1. orthorhombic ScPtGa in Pnma, no. 62, r2SCAN structure, axes b < a < c: HSE06 + Boltzmann transport with a constant mean free path (remark: the same calculation in r2SCAN missed its lab check; so anisotropic that a polycrystal's value can lie far from the mean) effective carrier density derived from the magnitude of the averaged Hall coefficient at 295 K 6.62 ×10²² cm⁻³, Hall-effect mobility at 295 K per nm of carrier mean free path 0.678 cm2/V·s
2. monoclinic Ca2Ir2Si in C2/c, no. 15, r2SCAN structure, axes b < c < a: r2SCAN + spin-orbit coupling + Boltzmann transport with a constant mean free path (remark: the same calculation in r2SCAN missed its lab check; so anisotropic that a polycrystal's value can lie far from the mean) effective carrier density derived from the magnitude of the averaged Hall coefficient at 295 K 2.29 ×10²² cm⁻³, Hall-effect mobility at 295 K per nm of carrier mean free path 0.614 cm2/V·s
3. trigonal Ba7Al13 in P-3m1, no. 164, r2SCAN structure: PBEsol + Boltzmann transport with a constant mean free path (remark: the same calculation in r2SCAN missed its lab check; so anisotropic that a polycrystal's value can lie far from the mean) effective carrier density derived from the magnitude of the averaged Hall coefficient at 295 K 0.702 ×10²² cm⁻³, Hall-effect mobility at 295 K per nm of carrier mean free path 2.96 cm2/V·s
4. orthorhombic Lu3Os in Pnma, no. 62, r2SCAN structure, axes c < a < b: HSE06 + Boltzmann transport with a constant mean free path (remark: the same calculation in r2SCAN missed its lab check) effective carrier density derived from the magnitude of the averaged Hall coefficient at 295 K 0.699 ×10²² cm⁻³, Hall-effect mobility at 295 K per nm of carrier mean free path 2.50 cm2/V·s
5. hexagonal LuPtP in P-6m2, no. 187, r2SCAN structure: PBEsol + Boltzmann transport with a constant mean free path (remark: the same calculation in r2SCAN missed its lab check; the lattice has imaginary phonons at 295 K in one or more functionals) effective carrier density derived from the magnitude of the averaged Hall coefficient at 295 K 1.99 ×10²² cm⁻³, Hall-effect mobility at 295 K per nm of carrier mean free path 2.00 cm2/V·s
6. Ca5Pb3 in P63/mcm, r2SCAN structure: PBEsol + Boltzmann transport with a constant mean free path (remark: the same calculation in r2SCAN missed its lab check; so anisotropic that a polycrystal's value can lie far from the mean) effective carrier density derived from the magnitude of the averaged Hall coefficient at 295 K 0.676 ×10²² cm⁻³, Hall-effect mobility at 295 K per nm of carrier mean free path 2.65 cm2/V·s
7. hexagonal Hf5GaSn3 in P63/mcm, no. 193, r2SCAN structure: LAK + Boltzmann transport with a constant mean free path (remark: the same calculation in r2SCAN missed its lab check; so anisotropic that a polycrystal's value can lie far from the mean) effective carrier density derived from the magnitude of the averaged Hall coefficient at 295 K 3.43 ×10²² cm⁻³, Hall-effect mobility at 295 K per nm of carrier mean free path 0.904 cm2/V·s
8. tetragonal Mo2N in I41/amd, no. 141, r2SCAN structure: LAK + Boltzmann transport with a constant mean free path (remark: the same calculation in r2SCAN missed its lab check; the lattice has imaginary phonons at 295 K in one or more functionals) effective carrier density derived from the magnitude of the averaged Hall coefficient at 295 K 4.45 ×10²² cm⁻³, Hall-effect mobility at 295 K per nm of carrier mean free path 1.68 cm2/V·s
9. hexagonal NbAu2 in P6/mmm, no. 191, r2SCAN structure: HSE06 + Boltzmann transport with a constant mean free path (remark: the same calculation in r2SCAN missed its lab check; the lattice has imaginary phonons at 295 K in one or more functionals; so anisotropic that a polycrystal's value can lie far from the mean) effective carrier density derived from the magnitude of the averaged Hall coefficient at 295 K 0.885 ×10²² cm⁻³, Hall-effect mobility at 295 K per nm of carrier mean free path 3.80 cm2/V·s
10. B2 HfRu in Pm-3m, no. 221, r2SCAN structure: LAK + Boltzmann transport with a constant mean free path (remark: the same calculation in r2SCAN missed its lab check) effective carrier density derived from the magnitude of the averaged Hall coefficient at 295 K 1.30 ×10²² cm⁻³, Hall-effect mobility at 295 K per nm of carrier mean free path 1.89 cm2/V·s
11. Heusler ScCu2Ga in Fm-3m, r2SCAN structure: PBEsol + Boltzmann transport with a constant mean free path (remark: the same calculation in r2SCAN missed its lab check) effective carrier density derived from the magnitude of the averaged Hall coefficient at 295 K 2.44 ×10²² cm⁻³, Hall-effect mobility at 295 K per nm of carrier mean free path 2.02 cm2/V·s
12. tetragonal TiSb2 in I4/mcm, no. 140, r2SCAN structure: PBEsol + Boltzmann transport with a constant mean free path (remark: the same calculation in r2SCAN missed its lab check) effective carrier density derived from the magnitude of the averaged Hall coefficient at 295 K 0.189 ×10²² cm⁻³, Hall-effect mobility at 295 K per nm of carrier mean free path 4.64 cm2/V·s
13. tetragonal LaIr2Si2 in I4/mmm, no. 139, r2SCAN structure: HSE06 + Boltzmann transport with a constant mean free path (remark: the same calculation in r2SCAN missed its lab check; so anisotropic that a polycrystal's value can lie far from the mean) effective carrier density derived from the magnitude of the averaged Hall coefficient at 295 K 2.04 ×10²² cm⁻³, Hall-effect mobility at 295 K per nm of carrier mean free path 1.63 cm2/V·s
14. monoclinic Ca5Pd2 in C2/c, no. 15, r2SCAN structure, axes b < c < a: r2SCAN + Boltzmann transport with a constant mean free path (remark: this method missed its lab check; the bands' parts of the mean Hall coefficient nearly cancel, so unequal scattering could change even its sign) effective carrier density derived from the magnitude of the averaged Hall coefficient at 295 K 1.76 ×10²² cm⁻³, Hall-effect mobility at 295 K per nm of carrier mean free path 1.33 cm2/V·s
15. YRh3B2 in P6/mmm, r2SCAN structure: r2SCAN + spin-orbit coupling + Boltzmann transport with a constant mean free path (remark: the same calculation in r2SCAN missed its lab check; so anisotropic that a polycrystal's value can lie far from the mean) effective carrier density derived from the magnitude of the averaged Hall coefficient at 295 K 7.15 ×10²² cm⁻³, Hall-effect mobility at 295 K per nm of carrier mean free path 0.696 cm2/V·s
16. hexagonal Zr2Ni12P7 in P-6, no. 174, r2SCAN structure: PBEsol + Boltzmann transport with a constant mean free path (remark: the same calculation in r2SCAN missed its lab check; the mean Hall coefficient's sign depends on the scattering that is assumed; so anisotropic that a polycrystal's value can lie far from the mean) effective carrier density derived from the magnitude of the averaged Hall coefficient at 295 K 4.46 ×10²² cm⁻³, Hall-effect mobility at 295 K per nm of carrier mean free path 0.355 cm2/V·s
17. monoclinic CaCu in P21/m, no. 11, r2SCAN structure, axes b < a < c: r2SCAN + Boltzmann transport with a constant mean free path (remark: this method missed its lab check; so anisotropic that a polycrystal's value can lie far from the mean) effective carrier density derived from the magnitude of the averaged Hall coefficient at 295 K 1.58 ×10²² cm⁻³, Hall-effect mobility at 295 K per nm of carrier mean free path 2.12 cm2/V·s
18. rock-salt LuS in Fm-3m, r2SCAN structure: LAK + Boltzmann transport with a constant mean free path (remark: the same calculation in r2SCAN missed its lab check) effective carrier density derived from the magnitude of the averaged Hall coefficient at 295 K 3.27 ×10²² cm⁻³, Hall-effect mobility at 295 K per nm of carrier mean free path 2.04 cm2/V·s
19. MoIr3 in P63/mmc, r2SCAN structure: HSE06 + Boltzmann transport with a constant mean free path (remark: the same calculation in r2SCAN missed its lab check) effective carrier density derived from the magnitude of the averaged Hall coefficient at 295 K 16.7 ×10²² cm⁻³, Hall-effect mobility at 295 K per nm of carrier mean free path 0.391 cm2/V·s
20. orthorhombic SrAu3In3 in Pmmn, no. 59, r2SCAN structure, axes a < b < c: r2SCAN + spin-orbit coupling + Boltzmann transport with a constant mean free path (remark: the same calculation in r2SCAN missed its lab check) effective carrier density derived from the magnitude of the averaged Hall coefficient at 295 K 3.82 ×10²² cm⁻³, Hall-effect mobility at 295 K per nm of carrier mean free path 0.848 cm2/V·s
21. A15 V3Sb, r2SCAN structure: r2SCAN + spin-orbit coupling + Boltzmann transport with a constant mean free path (remark: the same calculation in r2SCAN missed its lab check) effective carrier density derived from the magnitude of the averaged Hall coefficient at 295 K 0.755 ×10²² cm⁻³, Hall-effect mobility at 295 K per nm of carrier mean free path 2.61 cm2/V·s
22. orthorhombic Ni5Ga3 in Cmmm, no. 65, r2SCAN structure, axes c < a < b: r2SCAN + Boltzmann transport with a constant mean free path (remark: this method missed its lab check) effective carrier density derived from the magnitude of the averaged Hall coefficient at 295 K 2.91 ×10²² cm⁻³, Hall-effect mobility at 295 K per nm of carrier mean free path 1.65 cm2/V·s
23. orthorhombic La3Pd4Si4 in Immm, no. 71, r2SCAN structure, axes a < b < c: PBEsol + Boltzmann transport with a constant mean free path (remark: the same calculation in r2SCAN missed its lab check; so anisotropic that a polycrystal's value can lie far from the mean) effective carrier density derived from the magnitude of the averaged Hall coefficient at 295 K 5.19 ×10²² cm⁻³, Hall-effect mobility at 295 K per nm of carrier mean free path 0.746 cm2/V·s
24. tetragonal ZrTiAs in I4/mmm, no. 139, r2SCAN structure: r2SCAN + spin-orbit coupling + Boltzmann transport with a constant mean free path (remark: the same calculation in r2SCAN missed its lab check; so anisotropic that a polycrystal's value can lie far from the mean) effective carrier density derived from the magnitude of the averaged Hall coefficient at 295 K 0.726 ×10²² cm⁻³, Hall-effect mobility at 295 K per nm of carrier mean free path 4.86 cm2/V·s
25. tetragonal Mg2Rh in I4/mmm, no. 139, r2SCAN structure: HSE06 + Boltzmann transport with a constant mean free path (remark: the same calculation in r2SCAN missed its lab check) effective carrier density derived from the magnitude of the averaged Hall coefficient at 295 K 3.87 ×10²² cm⁻³, Hall-effect mobility at 295 K per nm of carrier mean free path 1.23 cm2/V·s
26. β-MgAgSb, r2SCAN structure: r2SCAN + spin-orbit coupling + Boltzmann transport with a constant mean free path (remark: the same calculation in r2SCAN missed its lab check) effective carrier density derived from the magnitude of the averaged Hall coefficient at 295 K 0.805 ×10²² cm⁻³, Hall-effect mobility at 295 K per nm of carrier mean free path 1.08 cm2/V·s
27. cubic Ni2Zn3Si in Fd-3m, no. 227, r2SCAN structure: r2SCAN + Boltzmann transport with a constant mean free path (remark: this method missed its lab check) effective carrier density derived from the magnitude of the averaged Hall coefficient at 295 K 2.86 ×10²² cm⁻³, Hall-effect mobility at 295 K per nm of carrier mean free path 1.70 cm2/V·s
28. Zr5Sn3N in P63/mcm, r2SCAN structure: HSE06 + Boltzmann transport with a constant mean free path (remark: the same calculation in r2SCAN missed its lab check) effective carrier density derived from the magnitude of the averaged Hall coefficient at 295 K 0.899 ×10²² cm⁻³, Hall-effect mobility at 295 K per nm of carrier mean free path 2.65 cm2/V·s
29. covellite CuS in P63/mmc, no. 194, r2SCAN structure: LAK + Boltzmann transport with a constant mean free path (remark: the same calculation in r2SCAN missed its lab check; so anisotropic that a polycrystal's value can lie far from the mean) effective carrier density derived from the magnitude of the averaged Hall coefficient at 295 K 1.30 ×10²² cm⁻³, Hall-effect mobility at 295 K per nm of carrier mean free path 2.18 cm2/V·s
30. TiAl3-type TaPd3, r2SCAN structure: HSE06 + Boltzmann transport with a constant mean free path (remark: the same calculation in r2SCAN missed its lab check) effective carrier density derived from the magnitude of the averaged Hall coefficient at 295 K 3.13 ×10²² cm⁻³, Hall-effect mobility at 295 K per nm of carrier mean free path 1.32 cm2/V·s
31. tetragonal AuTl2 in I4/mcm, no. 140, r2SCAN structure: PBEsol + Boltzmann transport with a constant mean free path (remark: the same calculation in r2SCAN missed its lab check) effective carrier density derived from the magnitude of the averaged Hall coefficient at 295 K 2.42 ×10²² cm⁻³, Hall-effect mobility at 295 K per nm of carrier mean free path 1.53 cm2/V·s
32. tetragonal Ta3Ga2 in P4/mbm, no. 127, r2SCAN structure: r2SCAN + spin-orbit coupling + Boltzmann transport with a constant mean free path (remark: the same calculation in r2SCAN missed its lab check; so anisotropic that a polycrystal's value can lie far from the mean) effective carrier density derived from the magnitude of the averaged Hall coefficient at 295 K 2.46 ×10²² cm⁻³, Hall-effect mobility at 295 K per nm of carrier mean free path 1.29 cm2/V·s